Computed values

Task: estimate the DFT (PBEsol) result for monoclinic calcium tantalum oxide (Ca2TaO3) [C2/m, No. 12] (constrained to the Ca2VO3 lattice) (remark: doubtful: a missing or small moment may come from starting with too little spin, or none).
Answer: electronic density of states near the Fermi level (within about 0.4 eV) 0.276 states/eV per atom